Computed values

## UHfN2 in R-3m
r2SCAN results
states at Fermi level with spin-orbit coupling: 0.40 per eV per atom

## Hf-Zr-Mo compound HfZrMo4 in F-43m
r2SCAN results
states at Fermi level with spin-orbit coupling: 0.49 per eV per atom

## calcium yttrium plutonium nitride CaY2PuN4 in P2/m
r2SCAN results
states at Fermi level with spin-orbit coupling: 0.007 per eV per atom

## Zr6BSb2 in P-62m
r2SCAN results
states at Fermi level with spin-orbit coupling: 0.31 per eV per atom

## RhZnTeO6 in P-31c
r2SCAN results
states at Fermi level with spin-orbit coupling: 0.40 per eV per atom

## Cu-Ag-Au compound CuAg3Au2 in P-1
r2SCAN results
states at Fermi level with spin-orbit coupling: 0.27 per eV per atom

## Hf-V-Pd compound HfV2Pd8 in C2/m
r2SCAN results
states at Fermi level with spin-orbit coupling: 0.70 per eV per atom

## Hf-Ag compound HfAg3 in P4/nmm
r2SCAN results
states at Fermi level with spin-orbit coupling: 0.39 per eV per atom